## Lu2W3O12 in Pbcn, interstitial B
r²SCAN results
binding energy of one added B atom: -2.37 eV
volume that one added B atom takes up: 16.3 Å³
change of the cell's net moment with one B atom added: 1 μB

## NiIr3Si2 in P-4m2, B interstitial
r²SCAN results
remark: sensitive to the k-mesh
binding energy of one added B atom: 0.17 eV